Task: estimate the PBEsol result for the (110) surface of TaFe4Al3 in P4/mmm (10.3 Å film).
Answer: net spin moment 0.37 μB per atom

Q: What does WC give for a slab model of the (11-20) surface of F6PdRb (thickness t ≈ 8 Å (ordered-cell indices)) (remark: doubtful: the average over energy may be far from the value at the Fermi level itself, and can even change the other way)?
A: The near-Fermi-level density of states (DOS, window half-width ≈ 0.2 eV) is 1.591 states/eV per atom.

Q: What does r²SCAN+D3(BJ) give for a freestanding sheet of Br2Ti in C2/m (3 layers thick)?
A: The mean nearest-neighbour distance is 2.589 Å, the vertical distance between the top and bottom atoms is 17.19 Å and the mean layer spacing is 6.706 Å.

Q: What does r2SCAN give for the (001) facet of Co4Ge6Mg in I-42m (8.6 Å thick film)?
A: The work function φ is 5.04 eV.

Q: What does HSE06 give for HgO2Zn in R-3m?
A: The a-axis length is 3.240 Å, the lattice parameter c is 18.04 Å, the volumetric mass density is 9.051 g/cm³, the mean nearest-neighbour distance is 2.010 Å and the mean nearest-neighbour (NN) distance of zinc for a coordination number of 6 is 2.140 Å.

Q: What does WC give for the (110) facet of OSZn2 in I-42d (8.7 Å thick film)?
A: The conduction band minimum below the vacuum level is 4.07 eV.

Task: estimate the r²SCAN+SOC result for a tungsten substitutional on hafnium in Hf2S in P-3m1 (substituted fraction x = 1/18) (remark: doubtful: it includes the strain energy of another functional's geometry).
Answer: energy of substitution 2.89 eV

Task: estimate the PBEsol result for a neutral Ag-on-Sc antisite in Sc2IrAg in Fm-3m (32-atom cell).
Answer: near-Fermi-level density of states (DOS, window half-width ≈ 0.4 eV) 0.594 states/eV per atom